First-principles data

HSE06 predicts that substitutional Bi on the Zn site in zinc blende ZnTe (in its lowest form at each charge) (remark: not checked against measurements) has a hydrostatic strain-induced shift in formation energy for charge state q = -1 at ΔV/V = -1.5%, with E_F at the valence band maximum of 132 meV, a hydrostatic strain-induced shift in formation energy for charge state q = -1 at ΔV/V = +1.5%, with E_F at the valence band maximum of -133 meV, a change in defect formation energy at -2% biaxial strain in the (001) plane, most favorable orientation, charge state -1, Fermi level at the VBM of 54 meV, a change in defect formation energy at +2% biaxial strain in the (001) plane, most favorable orientation, charge state -1, Fermi level at the VBM of -300 meV, a formation enthalpy change of the defect in charge state -1 with uniaxial loading along [110] to -1% strain, preferred orientation, Fermi energy at the valence-band edge of -22 meV and a formation enthalpy change of the defect in charge state -1 with uniaxial loading along [110] to +1% strain, preferred orientation, Fermi energy at the valence-band edge of -78 meV.
HSE06 predicts that substitutional Si on the Zr site complexed with substitutional Al on the Zr site in monoclinic zirconia (in its lowest form at each charge) (remark: not checked against measurements) has a hydrostatic strain-induced shift in formation energy for charge state q = -1 at ΔV/V = -1.5%, with E_F at the valence band maximum of -90 meV, a hydrostatic strain-induced shift in formation energy for charge state q = -1 at ΔV/V = +1.5%, with E_F at the valence band maximum of 104 meV, a change in defect formation energy at -2% biaxial strain in the (001) plane for charge state -1, with the Fermi level at the VBM of -663 meV, a change in defect formation energy at +2% biaxial strain in the (001) plane for charge state -1, with the Fermi level at the VBM of 416 meV, a formation energy change ΔE_form at the VBM for defect charge -1 (uniaxial stress ∥ [100], -1% strain) of -75 meV and a formation energy change ΔE_form at the VBM for defect charge -1 (uniaxial stress ∥ [100], +1% strain) of 83 meV.
HSE06 gives Zn on In's site next to interstitial H in bixbyite In2O3 (Ia-3) (in its lowest form at each charge) (remark: not checked against measurements) a ΔE_f (q = 0) at a hydrostatic volume change ΔV/V_0 = -1.5% of -25 meV, a ΔE_f (q = 0) at a hydrostatic volume change ΔV/V_0 = +1.5% of 18 meV, a change in defect formation energy at -2% biaxial strain in the (001) plane, most favorable orientation, charge state 0 of -153 meV, a change in defect formation energy at +2% biaxial strain in the (001) plane, most favorable orientation, charge state 0 of -40 meV, a strain-induced shift in formation energy for the lowest-energy defect orientation, uniaxial stress along [110], -1% strain, q = 0 of -38 meV and a strain-induced shift in formation energy for the lowest-energy defect orientation, uniaxial stress along [110], +1% strain, q = 0 of -20 meV.
HSE06 gives In on Sn's site next to N on O's site in rutile SnO2 (P42/mnm) (in its lowest form at each charge) (remark: the pair may not be bound; the supercell may bias an open shell's anisotropy; not checked against measurements) a hydrostatic strain-induced shift in formation energy for charge state q = -1 at ΔV/V = -1.5%, with E_F at the valence band maximum of 155 meV, a hydrostatic strain-induced shift in formation energy for charge state q = -1 at ΔV/V = +1.5%, with E_F at the valence band maximum of -151 meV, a change in defect formation energy at -2% biaxial strain in the (001) plane for charge state -1, with the Fermi level at the VBM of 256 meV, a change in defect formation energy at +2% biaxial strain in the (001) plane for charge state -1, with the Fermi level at the VBM of -219 meV, a formation enthalpy change of the defect in charge state -1 with uniaxial loading along [100] to -1% strain, preferred orientation, Fermi energy at the valence-band edge of 26 meV and a formation enthalpy change of the defect in charge state -1 with uniaxial loading along [100] to +1% strain, preferred orientation, Fermi energy at the valence-band edge of -24 meV.
HSE06 gives N on O's site next to P on Ge's site in α-quartz GeO2 (P3121) (in its lowest form at each charge) (remark: not checked against measurements) a ΔE_f (q = 0) at a hydrostatic volume change ΔV/V_0 = -1.5% of -31 meV, a ΔE_f (q = 0) at a hydrostatic volume change ΔV/V_0 = +1.5% of 31 meV, a change in defect formation energy at -2% biaxial strain in the (001) plane for charge state 0 of -40 meV, a change in defect formation energy at +2% biaxial strain in the (001) plane for charge state 0 of 45 meV, a strain-induced shift in formation energy for the lowest-energy defect orientation, uniaxial stress along [100], -1% strain, q = 0 of -20 meV and a strain-induced shift in formation energy for the lowest-energy defect orientation, uniaxial stress along [100], +1% strain, q = 0 of -4 meV.
HSE06 predicts that Ca on Y's site in cubic Y2O3 (Ia-3) (in its lowest form at each charge) (remark: not checked against measurements) has a hydrostatic strain-induced shift in formation energy for charge state q = -1 at ΔV/V = -1.5%, with E_F at the valence band maximum of 44 meV, a hydrostatic strain-induced shift in formation energy for charge state q = -1 at ΔV/V = +1.5%, with E_F at the valence band maximum of -46 meV, a change in defect formation energy at -2% biaxial strain in the (001) plane, most favorable orientation, charge state -1, Fermi level at the VBM of 18 meV, a change in defect formation energy at +2% biaxial strain in the (001) plane, most favorable orientation, charge state -1, Fermi level at the VBM of -128 meV, a formation enthalpy change of the defect in charge state -1 with uniaxial loading along [110] to -1% strain, preferred orientation, Fermi energy at the valence-band edge of 1 meV and a formation enthalpy change of the defect in charge state -1 with uniaxial loading along [110] to +1% strain, preferred orientation, Fermi energy at the valence-band edge of -26 meV.
HSE06 gives Ni on Ga's site in zinc-blende GaP (F-43m) (in its lowest form at each charge) (remark: not checked against measurements) a hydrostatic strain-induced shift in formation energy for charge state q = -2 at ΔV/V = -1.5%, with E_F at the valence band maximum of -46 meV, a hydrostatic strain-induced shift in formation energy for charge state q = -2 at ΔV/V = +1.5%, with E_F at the valence band maximum of 41 meV, a change in defect formation energy at -2% biaxial strain in the (001) plane, most favorable orientation, charge state -2, Fermi level at the VBM of -253 meV, a change in defect formation energy at +2% biaxial strain in the (001) plane, most favorable orientation, charge state -2, Fermi level at the VBM of -259 meV, a formation enthalpy change of the defect in charge state -2 with uniaxial loading along [110] to -1% strain, preferred orientation, Fermi energy at the valence-band edge of -152 meV and a formation enthalpy change of the defect in charge state -2 with uniaxial loading along [110] to +1% strain, preferred orientation, Fermi energy at the valence-band edge of -64 meV.
HSE06 gives substitutional Zn on the Al site complexed with substitutional Si on the Al site in α-alumina (R-3c) (in its lowest form at each charge) (remark: not checked against measurements) a ΔE_f (q = 0) at a hydrostatic volume change ΔV/V_0 = -1.5% of 47 meV, a ΔE_f (q = 0) at a hydrostatic volume change ΔV/V_0 = +1.5% of -47 meV, a change in defect formation energy at -2% biaxial strain in the (001) plane for charge state 0 of 102 meV, a change in defect formation energy at +2% biaxial strain in the (001) plane for charge state 0 of -103 meV, a strain-induced shift in formation energy for the lowest-energy defect orientation, uniaxial stress along [100], -1% strain, q = 0 of 17 meV and a strain-induced shift in formation energy for the lowest-energy defect orientation, uniaxial stress along [100], +1% strain, q = 0 of -19 meV.
HSE06 predicts that a vacant Ga site complexed with substitutional S on the As site in CuAu-type In0.5Ga0.5As (an ordered alloy, in its lowest form at each charge) (remark: not checked against measurements) has a hydrostatic strain-induced shift in formation energy for charge state q = -1 at ΔV/V = -1.5%, with E_F at the valence band maximum of -93 meV, a hydrostatic strain-induced shift in formation energy for charge state q = -1 at ΔV/V = +1.5%, with E_F at the valence band maximum of 67 meV, a change in defect formation energy at -2% biaxial strain in the (001) plane for charge state -1, with the Fermi level at the VBM of -132 meV, a change in defect formation energy at +2% biaxial strain in the (001) plane for charge state -1, with the Fermi level at the VBM of -4 meV, a formation energy at -1% strain under uniaxial stress along [100] (tetragonal axes) relative to the unstrained crystal, charge state -1, energetically most favourable orientation, Fermi level at the valence band maximum of -70 meV and a formation energy at +1% strain under uniaxial stress along [100] (tetragonal axes) relative to the unstrained crystal, charge state -1, energetically most favourable orientation, Fermi level at the valence band maximum of -31 meV.
HSE06 gives substitutional Sc on the Si site complexed with substitutional Al on the Si site in 4H-silicon carbide (in its lowest form at each charge) (remark: not checked against measurements) a hydrostatic strain-induced shift in formation energy for charge state q = -1 at ΔV/V = -1.5%, with E_F at the valence band maximum of 281 meV, a hydrostatic strain-induced shift in formation energy for charge state q = -1 at ΔV/V = +1.5%, with E_F at the valence band maximum of -277 meV, a change in defect formation energy at -2% biaxial strain in the (001) plane for charge state -1, with the Fermi level at the VBM of 712 meV, a change in defect formation energy at +2% biaxial strain in the (001) plane for charge state -1, with the Fermi level at the VBM of -913 meV, a formation enthalpy change of the defect in charge state -1 with uniaxial loading along [100] to -1% strain, preferred orientation, Fermi energy at the valence-band edge of 82 meV and a formation enthalpy change of the defect in charge state -1 with uniaxial loading along [100] to +1% strain, preferred orientation, Fermi energy at the valence-band edge of -207 meV.
HSE06 gives substitutional F on the O site complexed with substitutional B on the Be site in wurtzite beryllium oxide (P63mc) (in its lowest form at each charge) (remark: not checked against measurements) a hydrostatic strain-induced shift in formation energy for charge state q = -1 at ΔV/V = -1.5%, with E_F at the valence band maximum of 227 meV, a hydrostatic strain-induced shift in formation energy for charge state q = -1 at ΔV/V = +1.5%, with E_F at the valence band maximum of -228 meV, a change in defect formation energy at -2% biaxial strain in the (001) plane for charge state -1, with the Fermi level at the VBM of 475 meV, a change in defect formation energy at +2% biaxial strain in the (001) plane for charge state -1, with the Fermi level at the VBM of -710 meV, a formation enthalpy change of the defect in charge state -1 with uniaxial loading along [100] to -1% strain, preferred orientation, Fermi energy at the valence-band edge of 67 meV and a formation enthalpy change of the defect in charge state -1 with uniaxial loading along [100] to +1% strain, preferred orientation, Fermi energy at the valence-band edge of -150 meV.
HSE06 gives Si on the N site complexed with substitutional Al on the Si site in β-silicon nitride (P63/m) (in its lowest form at each charge) (remark: the pair may not be bound; not checked against measurements) a ΔE_f (q = 0) at a hydrostatic volume change ΔV/V_0 = -1.5% of 458 meV, a ΔE_f (q = 0) at a hydrostatic volume change ΔV/V_0 = +1.5% of -455 meV, a change in defect formation energy at -2% biaxial strain in the (001) plane for charge state 0 of 1361 meV, a change in defect formation energy at +2% biaxial strain in the (001) plane for charge state 0 of -1462 meV, a strain-induced shift in formation energy for the lowest-energy defect orientation, uniaxial stress along [100], -1% strain, q = 0 of 169 meV and a strain-induced shift in formation energy for the lowest-energy defect orientation, uniaxial stress along [100], +1% strain, q = 0 of -239 meV.
HSE06 gives interstitial Ga complexed with substitutional Cd on the Ga site in wurtzite gallium nitride (P63mc) (in its lowest form at each charge) (remark: not checked against measurements) a hydrostatic strain-induced shift in formation energy for charge state q = +2 at ΔV/V = -1.5%, with E_F at the valence band maximum of 399 meV, a hydrostatic strain-induced shift in formation energy for charge state q = +2 at ΔV/V = +1.5%, with E_F at the valence band maximum of -386 meV, a change in defect formation energy at -2% biaxial strain in the (001) plane for charge state +2, with the Fermi level at the VBM of 784 meV, a change in defect formation energy at +2% biaxial strain in the (001) plane for charge state +2, with the Fermi level at the VBM of -494 meV, a formation enthalpy change of the defect in charge state +2 with uniaxial loading along [100] to -1% strain, preferred orientation, Fermi energy at the valence-band edge of 193 meV and a formation enthalpy change of the defect in charge state +2 with uniaxial loading along [100] to +1% strain, preferred orientation, Fermi energy at the valence-band edge of -67 meV.
HSE06 gives substitutional Ti on the Zn site in sphalerite zinc selenide (in its lowest form at each charge) (remark: not checked against measurements) a ΔE_f (q = 0) at a hydrostatic volume change ΔV/V_0 = -1.5% of 52 meV, a ΔE_f (q = 0) at a hydrostatic volume change ΔV/V_0 = +1.5% of -50 meV, a change in defect formation energy at -2% biaxial strain in the (001) plane, most favorable orientation, charge state 0 of 52 meV, a change in defect formation energy at +2% biaxial strain in the (001) plane, most favorable orientation, charge state 0 of -62 meV, a strain-induced shift in formation energy for the lowest-energy defect orientation, uniaxial stress along [110], -1% strain, q = 0 of 14 meV and a strain-induced shift in formation energy for the lowest-energy defect orientation, uniaxial stress along [110], +1% strain, q = 0 of -15 meV.
HSE06 gives substitutional La on the Hf site complexed with substitutional C on the O site in ordered Hf0.5Zr0.5O2 (Pc) (an ordered alloy, in its lowest form at each charge) (remark: not checked against measurements) a hydrostatic strain-induced shift in formation energy for charge state q = +1 at ΔV/V = -1.5%, with E_F at the valence band maximum of 342 meV, a hydrostatic strain-induced shift in formation energy for charge state q = +1 at ΔV/V = +1.5%, with E_F at the valence band maximum of -346 meV, a change in defect formation energy at -2% biaxial strain in the (001) plane for charge state +1, with the Fermi level at the VBM of 821 meV, a change in defect formation energy at +2% biaxial strain in the (001) plane for charge state +1, with the Fermi level at the VBM of -823 meV, a formation energy change ΔE_form at the VBM for defect charge +1 (uniaxial stress ∥ [100], -1% strain) of 251 meV and a formation energy change ΔE_form at the VBM for defect charge +1 (uniaxial stress ∥ [100], +1% strain) of -252 meV.
HSE06 gives Na on Ca's site next to Na on Ca's site in CaF2 (Fm-3m) (in its lowest form at each charge) (remark: the spin is unsure; the supercell may bias an open shell's anisotropy; not checked against measurements) a hydrostatic strain-induced shift in formation energy for charge state q = +1 at ΔV/V = -1.5%, with E_F at the valence band maximum of 60 meV, a hydrostatic strain-induced shift in formation energy for charge state q = +1 at ΔV/V = +1.5%, with E_F at the valence band maximum of -72 meV, a change in defect formation energy at -2% biaxial strain in the (001) plane, most favorable orientation, charge state +1, Fermi level at the VBM of -5 meV, a change in defect formation energy at +2% biaxial strain in the (001) plane, most favorable orientation, charge state +1, Fermi level at the VBM of -300 meV, a formation enthalpy change of the defect in charge state +1 with uniaxial loading along [110] to -1% strain, preferred orientation, Fermi energy at the valence-band edge of -1 meV and a formation enthalpy change of the defect in charge state +1 with uniaxial loading along [110] to +1% strain, preferred orientation, Fermi energy at the valence-band edge of -48 meV.
HSE06 predicts that substitutional In on the Hf site complexed with substitutional In on the Hf site in monoclinic hafnium oxide (in its lowest form at each charge) (remark: not checked against measurements) has a ΔE_f (q = 0) at a hydrostatic volume change ΔV/V_0 = -1.5% of 122 meV, a ΔE_f (q = 0) at a hydrostatic volume change ΔV/V_0 = +1.5% of -108 meV, a change in defect formation energy at -2% biaxial strain in the (001) plane for charge state 0 of 180 meV, a change in defect formation energy at +2% biaxial strain in the (001) plane for charge state 0 of -234 meV, a change in defect formation energy at -1% strain under uniaxial stress along [100], charge state 0 of 54 meV and a change in defect formation energy at +1% strain under uniaxial stress along [100], charge state 0 of -54 meV.
HSE06 gives H at an interstitial site complexed with substitutional N on the O site in rhombohedral lanthanum aluminate (R-3c) (in its lowest form at each charge) (remark: rough, as the host's stress is far from linear; not checked against measurements) a ΔE_f (q = 0) at a hydrostatic volume change ΔV/V_0 = -1.5% of 98 meV, a ΔE_f (q = 0) at a hydrostatic volume change ΔV/V_0 = +1.5% of -95 meV, a change in defect formation energy at +2% biaxial strain in the (001) plane for charge state 0 of -204 meV, a strain-induced shift in formation energy for the lowest-energy defect orientation, uniaxial stress along [100], -1% strain, q = 0 of -23 meV and a strain-induced shift in formation energy for the lowest-energy defect orientation, uniaxial stress along [100], +1% strain, q = 0 of -50 meV.
RPBE predicts that Nb on Fe's site in bcc Fe (Im-3m) (remark: this method missed its lab check) has a ΔE^f (hydrostatic, ΔV/V_0 = -1.5%) of 136 meV, a ΔE^f (hydrostatic, ΔV/V_0 = +1.5%) of -130 meV, a ΔE_f at -2% biaxial strain in the (110) plane of 229 meV, a ΔE_f at +2% biaxial strain in the (110) plane of -166 meV, a change in defect formation energy at -1% strain under uniaxial stress along [100] of 28 meV and a change in defect formation energy at +1% strain under uniaxial stress along [100] of -26 meV.
HSE06 gives substitutional Sc on the Mg site complexed with substitutional Li on the Mg site in rock salt magnesium oxide (in its lowest form at each charge) (remark: the supercell may bias an open shell's anisotropy; a charge isn't stable at this strain; not checked against measurements) a hydrostatic strain-induced shift in formation energy for charge state q = +1 at ΔV/V = -1.5%, with E_F at the valence band maximum of 68 meV, a change in defect formation energy at -2% biaxial strain in the (001) plane, most favorable orientation, charge state +1, Fermi level at the VBM of 155 meV, a formation enthalpy change of the defect in charge state +1 with uniaxial loading along [110] to -1% strain, preferred orientation, Fermi energy at the valence-band edge of 52 meV and a formation enthalpy change of the defect in charge state +1 with uniaxial loading along [110] to +1% strain, preferred orientation, Fermi energy at the valence-band edge of 1 meV.
HSE06 predicts that H at an interstitial site complexed with substitutional Zr on the Ga site in beta-gallium oxide (in its lowest form at each charge) (remark: not checked against measurements) has a ΔE_f (q = 0) at a hydrostatic volume change ΔV/V_0 = -1.5% of 210 meV, a ΔE_f (q = 0) at a hydrostatic volume change ΔV/V_0 = +1.5% of -203 meV, a change in defect formation energy at -2% biaxial strain in the (001) plane for charge state 0 of 490 meV, a change in defect formation energy at +2% biaxial strain in the (001) plane for charge state 0 of -464 meV, a change in defect formation energy at -1% strain under uniaxial stress along [100], charge state 0 of 69 meV and a change in defect formation energy at +1% strain under uniaxial stress along [100], charge state 0 of -64 meV.
HSE06 gives a vacant P site complexed with substitutional N on the P site in cubic indium phosphide (F-43m) (in its lowest form at each charge) a hydrostatic strain-induced shift in formation energy for charge state q = +3 at ΔV/V = -1.5%, with E_F at the valence band maximum of 17 meV, a hydrostatic strain-induced shift in formation energy for charge state q = +3 at ΔV/V = +1.5%, with E_F at the valence band maximum of -24 meV, a change in defect formation energy at -2% biaxial strain in the (001) plane, most favorable orientation, charge state +3, Fermi level at the VBM of 164 meV, a change in defect formation energy at +2% biaxial strain in the (001) plane, most favorable orientation, charge state +3, Fermi level at the VBM of 248 meV, a formation enthalpy change of the defect in charge state +3 with uniaxial loading along [110] to -1% strain, preferred orientation, Fermi energy at the valence-band edge of 146 meV and a formation enthalpy change of the defect in charge state +3 with uniaxial loading along [110] to +1% strain, preferred orientation, Fermi energy at the valence-band edge of 49 meV.
HSE06 gives a substitutional Pt atom in carbon (Fd-3m) (in its lowest form at each charge) a hydrostatic strain-induced shift in formation energy for charge state q = +1 at ΔV/V = -1.5%, with E_F at the valence band maximum of 609 meV, a hydrostatic strain-induced shift in formation energy for charge state q = +1 at ΔV/V = +1.5%, with E_F at the valence band maximum of -592 meV, a change in defect formation energy at -2% biaxial strain in the (001) plane, most favorable orientation, charge state +1, Fermi level at the VBM of 1505 meV, a change in defect formation energy at +2% biaxial strain in the (001) plane, most favorable orientation, charge state +1, Fermi level at the VBM of -1231 meV, a formation enthalpy change of the defect in charge state +1 with uniaxial loading along [110] to -1% strain, preferred orientation, Fermi energy at the valence-band edge of 358 meV and a formation enthalpy change of the defect in charge state +1 with uniaxial loading along [110] to +1% strain, preferred orientation, Fermi energy at the valence-band edge of -376 meV.
HSE06 predicts that a substitutional Pt atom complexed with a substitutional As atom in diamond cubic silicon (in its lowest form at each charge) (remark: the spin is unsure) has a hydrostatic strain-induced shift in formation energy for charge state q = -1 at ΔV/V = -1.5%, with E_F at the valence band maximum of 2 meV, a hydrostatic strain-induced shift in formation energy for charge state q = -1 at ΔV/V = +1.5%, with E_F at the valence band maximum of -4 meV, a change in defect formation energy at +2% biaxial strain in the (001) plane, most favorable orientation, charge state -1, Fermi level at the VBM of -427 meV and a formation enthalpy change of the defect in charge state -1 with uniaxial loading along [110] to +1% strain, preferred orientation, Fermi energy at the valence-band edge of -106 meV.
HSE06 predicts that Mg on Ti's site next to Y on Ti's site in anatase TiO2 (I41/amd) (in its lowest form at each charge) (remark: the pair may not be bound; not checked against measurements) has a hydrostatic strain-induced shift in formation energy for charge state q = -3 at ΔV/V = -1.5%, with E_F at the valence band maximum of 386 meV, a change in defect formation energy at -2% biaxial strain in the (001) plane for charge state -3, with the Fermi level at the VBM of 794 meV and a formation enthalpy change of the defect in charge state -3 with uniaxial loading along [100] to -1% strain, preferred orientation, Fermi energy at the valence-band edge of 160 meV.
HSE06 predicts that substitutional Se on the O site in B4 zinc oxide (in its lowest form at each charge) (remark: a charge isn't stable at this strain; not checked against measurements) has a hydrostatic strain-induced shift in formation energy for charge state q = +1 at ΔV/V = -1.5%, with E_F at the valence band maximum of 238 meV, a hydrostatic strain-induced shift in formation energy for charge state q = +1 at ΔV/V = +1.5%, with E_F at the valence band maximum of -232 meV, a change in defect formation energy at +2% biaxial strain in the (001) plane for charge state +1, with the Fermi level at the VBM of -464 meV and a formation enthalpy change of the defect in charge state +1 with uniaxial loading along [100] to +1% strain, preferred orientation, Fermi energy at the valence-band edge of -50 meV.
HSE06 gives substitutional C on the N site complexed with substitutional Be on the Al site in wurtzite aluminum nitride (P63mc) (in its lowest form at each charge) (remark: the pair may not be bound; not checked against measurements) a hydrostatic strain-induced shift in formation energy for charge state q = -2 at ΔV/V = -1.5%, with E_F at the valence band maximum of 14 meV, a hydrostatic strain-induced shift in formation energy for charge state q = -2 at ΔV/V = +1.5%, with E_F at the valence band maximum of -24 meV, a change in defect formation energy at -2% biaxial strain in the (001) plane for charge state -2, with the Fermi level at the VBM of 428 meV, a change in defect formation energy at +2% biaxial strain in the (001) plane for charge state -2, with the Fermi level at the VBM of -514 meV, a formation enthalpy change of the defect in charge state -2 with uniaxial loading along [100] to -1% strain, preferred orientation, Fermi energy at the valence-band edge of 85 meV and a formation enthalpy change of the defect in charge state -2 with uniaxial loading along [100] to +1% strain, preferred orientation, Fermi energy at the valence-band edge of -95 meV.
HSE06 gives substitutional Mg on the Si site complexed with substitutional Ga on the Si site in α-quartz silica (P3221) (in its lowest form at each charge) (remark: depends on the cell's size; not checked against measurements) a hydrostatic strain-induced shift in formation energy for charge state q = -1 at ΔV/V = -1.5%, with E_F at the valence band maximum of 108 meV, a hydrostatic strain-induced shift in formation energy for charge state q = -1 at ΔV/V = +1.5%, with E_F at the valence band maximum of -112 meV, a change in defect formation energy at -2% biaxial strain in the (001) plane for charge state -1, with the Fermi level at the VBM of 371 meV, a change in defect formation energy at +2% biaxial strain in the (001) plane for charge state -1, with the Fermi level at the VBM of -414 meV, a formation enthalpy change of the defect in charge state -1 with uniaxial loading along [100] to -1% strain, preferred orientation, Fermi energy at the valence-band edge of 42 meV and a formation enthalpy change of the defect in charge state -1 with uniaxial loading along [100] to +1% strain, preferred orientation, Fermi energy at the valence-band edge of -139 meV.
HSE06 gives substitutional Fe on the Si site in zinc blende Si0.5Ge0.5 (F-43m) (an ordered alloy, in its lowest form at each charge) (remark: not checked against measurements) a hydrostatic strain-induced shift in formation energy for charge state q = -1 at ΔV/V = -1.5%, with E_F at the valence band maximum of 32 meV, a hydrostatic strain-induced shift in formation energy for charge state q = -1 at ΔV/V = +1.5%, with E_F at the valence band maximum of -33 meV, a change in defect formation energy at -2% biaxial strain in the (001) plane, most favorable orientation, charge state -1, Fermi level at the VBM of -70 meV, a change in defect formation energy at +2% biaxial strain in the (001) plane, most favorable orientation, charge state -1, Fermi level at the VBM of -248 meV, a formation enthalpy change of the defect in charge state -1 with uniaxial loading along [110] to -1% strain, preferred orientation, Fermi energy at the valence-band edge of -62 meV and a formation enthalpy change of the defect in charge state -1 with uniaxial loading along [110] to +1% strain, preferred orientation, Fermi energy at the valence-band edge of -59 meV.
HSE06 predicts that substitutional N on the O site complexed with substitutional Al on the Sc site in C-type scandium oxide (in its lowest form at each charge) (remark: the supercell may bias an open shell's anisotropy; not checked against measurements) has a ΔE_f (q = 0) at a hydrostatic volume change ΔV/V_0 = -1.5% of -103 meV, a ΔE_f (q = 0) at a hydrostatic volume change ΔV/V_0 = +1.5% of 96 meV, a change in defect formation energy at -2% biaxial strain in the (001) plane, most favorable orientation, charge state 0 of -234 meV, a change in defect formation energy at +2% biaxial strain in the (001) plane, most favorable orientation, charge state 0 of 93 meV, a strain-induced shift in formation energy for the lowest-energy defect orientation, uniaxial stress along [110], -1% strain, q = 0 of -42 meV and a strain-induced shift in formation energy for the lowest-energy defect orientation, uniaxial stress along [110], +1% strain, q = 0 of 3 meV.